Compound; Symmetry; Functional; Remark; Magnetization M [μ_B/atom]
triclinic HMnCl3; P-1; SOGGA; not the ground state; 1.00